Mg4S2SeTe in Cm, no. 8 / DFT (PBEsol) / mass per unit volume: 3.781 g/cm³ / ⟨dNN⟩: 2.635 Å / a-axis lattice constant: 12.73 Å / lattice parameter b: 3.845 Å / c-axis length: 6.709 Å / cell angle beta (conventional cell): 100.2 degrees